Computed values

| compound | space group | method | mean distance between the zirconium site and the 5 closest atoms [Å] |
|---|---|---|---|
| Ba₃Al₂ZrO₈ | Cm, monoclinic | DFT (PBEsol) | 2.251 |